Simulation summary

crystal  symmetry  functional  p-type doping limit relative to the valence band maximum [eV]
Cu2TeCl2  R3  the study of doping limits (r2SCAN+rVV10, against HSE06's band edges)  0.07